DFT results

According to PBEsol, GeSi3O8 (P2/m, #10) (biaxial ε∥ = -1%, (010) plane) has a longest Ge bond length in the first coordination shell of 1.902 Å and an out-of-plane strain ε⊥ for the (010) orientation of 0.572 %.